Calculated properties

trigonal Cu₂GaInO₄ in P-3m1, Cu-site Mg by r2SCAN with HSE06 band edges → charge-state transition level (1+/0) referenced to the VBM 1.79 eV, charge-state transition level (1+/0) under the CBM 0.08 eV
Cu2CdSiTe2Se2 in Fmm2, P on Si's site by HSE06 → charge-state transition level (1+/0) referenced to the VBM 0.78 eV, charge-state transition level (1+/0) under the CBM 0.40 eV, charge-state transition level (0/1−) referenced to the VBM 1.00 eV, charge-state transition level (0/1−) under the CBM 0.18 eV